Simulation summary

HSE06 hybrid DFT run on monoclinic KErW2O8 (remark: 4f levels left out) finished: computed minimum direct energy gap = 5.15 eV, computed band gap including spin-orbit coupling = 5.07 eV, computed spin-orbit-corrected direct band-gap energy = 5.10 eV
HSE06 hybrid DFT run on LiNiBO3 (P-1) finished: computed minimum direct energy gap = 4.71 eV